Simulation summary

Crystal  Symmetry  Case  Functional  Remark  Result
TiB2  P6/mmm  Cd on Ti's site  PBEsol on r2SCAN geometries  not checked against measurements; may not be converged with the cell's size  solution energy of Cd relative to bulk Cd and bulk Ti 6.89 eV
amorphous Si40O70 cell representing SiOₓ at x = 1.75  -  one NH3 molecule, most stable site in a single supercell, center 2.4 Å from the nearest unperturbed host atom, shortest guest–host distance d(N–Si) = 2.04 Å  r2SCAN+rVV10  not checked against measurements; the glass is a bond-switching model  insertion energy (from the gas phase, negative when bound) -0.71 eV; E_sol(with ZPE) − E_sol(without ZPE) 0.15 eV
cubic Al2 Au1  Fm-3m, no. 225  bound P–vacancy pair, with the vacancy on the Al site,, 4 Au and 6 Al around P, counting Al vacancy formation relative to pure Al, P supplied by PH3 with loss of H2  DFT (r2SCAN)  not checked against measurements  solution energy without ZPE correction 1.34 eV; E_sol (with ZPE) 1.14 eV
cubic Al1 Os1  Pm-3m, no. 221  rhodium substitutional on osmium (RhOs)  PBEsol on r2SCAN geometries  not checked against measurements  solution energy of Rh relative to bulk Rh and bulk Os -1.44 eV
added Co atom in a-La2O3  -  charge state +2, EF at midgap, averaged over the lowest-energy site of each cell  r2SCAN+rVV10 on r2SCAN geometries  not checked against measurements; a learned potential made the glass; the glass settled further in some cells  heat of solution relative to bulk Co 0.49 eV; incorporation energy relative to an isolated Co atom -4.40 eV
V2AlC  P63/mmc  W on V's site  DFT (r2SCAN)  not checked against measurements  solution energy of W relative to bulk W and bulk V 0.93 eV
added Mo atom in a-Zn2SiO4  -  for q = 0, averaged over cells with only the lowest-energy site of each counted  PBEsol on r2SCAN geometries  not checked against measurements; a learned potential made the glass; charge or spin leaves the guest in some cells; an electronic state is unsure; this method may prefer other sites  heat of solution relative to bulk Mo 2.66 eV
RhSi  Pnma  Sb on Rh's site, rich limits set by the pure elements or spontaneous vacancies, ignoring other compounds  DFT (r2SCAN)  not checked against measurements  Sb impurity formation energy in the Rh-rich limit, referenced to bulk Sb 4.25 eV; Sb impurity formation energy in the Si-rich limit, referenced to bulk Sb 2.56 eV
hexagonal B2 Hf1  P6/mmm, no. 191  scandium substitutional on hafnium (ScHf), chemical potentials bounded by the elemental phases or spontaneous vacancy formation, competing compounds not considered  DFT (r2SCAN)  not checked against measurements; may not be converged with the cell's size  Sc impurity formation energy in the Hf-rich limit, referenced to bulk Sc -0.11 eV; Sc impurity formation energy in the B-rich limit, referenced to bulk Sc -3.32 eV
RuTi  Pm-3m  Ta on Ru's site  PBEsol on r2SCAN geometries  not checked against measurements  solution energy of Ta relative to bulk Ta and bulk Ru 1.76 eV
cubic Ag  Fm-3m, no. 225  Cl bound to a monovacancy, chlorine uptake from HCl with H2 evolution, at a site bordered by 12 Ag, counting the cost of creating the vacancy  DFT (r2SCAN)  not checked against measurements  solution energy without ZPE correction 0.95 eV; E_sol (with ZPE) 0.92 eV
cubic Al2 Pt1  Fm-3m, no. 225  niobium substitutional on platinum (NbPt)  DFT (r2SCAN)  not checked against measurements  solution energy of Nb relative to bulk Nb and bulk Pt 4.87 eV
added Sn atom in hydrogenated amorphous silicon carbide with 42% H (SiC:H)  -  charge state +1, EF at midgap, averaged over the lowest-energy site of each cell  PBEsol on r2SCAN geometries  not checked against measurements; the glass is a bond-switching model  heat of solution relative to bulk Sn 2.92 eV; incorporation energy relative to an isolated Sn atom -0.64 eV
NbAl3  I4/mmm  Ru on Nb's site, rich limits set by the pure elements or spontaneous vacancies, ignoring other compounds  PBEsol on r2SCAN geometries  not checked against measurements  Ru impurity formation energy in the Nb-rich limit, referenced to bulk Ru 0.64 eV; Ru impurity formation energy in the Al-rich limit, referenced to bulk Ru -1.05 eV
an extra Li atom in amorphous Ru50Ti50  -  relaxed from the largest voids, mean over sites  RPBE on r2SCAN geometries  not checked against measurements; a learned potential made the glass  heat of solution relative to bulk Li 0.58 eV
MgSiO3 with an amorphous structure  -  one triplet O2 molecule, most stable site in a single supercell, center 2.25 Å from the nearest unperturbed host atom, shortest guest–host distance d(O–Mg) = 2.48 Å  PBE0-D3(BJ) on r2SCAN+rVV10 geometries  not checked against measurements; a learned potential made the glass; the search can miss sites where the gas takes an electron or reacts  insertion energy (from the gas phase, negative when bound) 0.49 eV
VN  P-6m2  Zn on V's site, rich limits set by the pure elements or spontaneous vacancies, ignoring other compounds  RPBE on r2SCAN geometries  not checked against measurements; a structure wasn't relaxed in its final electronic state  Zn impurity formation energy in the V-rich limit, referenced to bulk Zn 4.59 eV; Zn impurity formation energy in the N-rich limit, referenced to bulk Zn 2.64 eV
Mo3Si  Pm-3n  La on Mo's site  PBEsol on r2SCAN geometries  not checked against measurements  solution energy of La relative to bulk La and bulk Mo 3.60 eV
tetragonal N5 Ta4  I4/m, no. 87  interstitial niobium (Nb_{i})  DFT (r2SCAN)  not checked against measurements  heat of solution of Nb from bulk niobium 0.57 eV
added Ni atom in a-Ga2O3  -  charge state +3, EF at midgap, averaged over the lowest-energy site of each cell  DFT (r2SCAN)  not checked against measurements; a learned potential made the glass  heat of solution relative to bulk Ni 0.10 eV; incorporation energy relative to an isolated Ni atom -4.49 eV
interstitial Ag atom in organosilicate glass (SiCOH) with 25% CH2 bridges  -  charge state +1, EF at midgap, averaged over the lowest-energy site of each cell  r2SCAN+rVV10 on r2SCAN geometries  not checked against measurements; the glass is a bond-switching model  heat of solution relative to bulk Ag 2.12 eV; incorporation energy relative to an isolated Ag atom -1.05 eV
hexagonal Os  P63/mmc, no. 194  N bound to a monovacancy, nitrogen uptake from NH3 with H2 evolution, at a site bordered by 3 Os, counting the cost of creating the vacancy  PBEsol on rescaled r2SCAN geometries  not checked against measurements  solution energy without ZPE correction 5.54 eV; solution energy E_sol with r²SCAN ZPE 5.13 eV
hexagonal Al1 C1 Ti2  P63/mmc, no. 194  interstitial indium (In_{i})  RPBE on r2SCAN geometries  not checked against measurements; it pushes an atom of Al off its site  heat of solution of In from bulk indium 1.03 eV
added Sn atom in a-Ta2O5  -  charge state +4, EF at midgap, averaged over the lowest-energy site of each cell  r2SCAN+rVV10 on r2SCAN geometries  not checked against measurements; a learned potential made the glass  heat of solution relative to bulk Sn -0.95 eV; incorporation energy relative to an isolated Sn atom -4.34 eV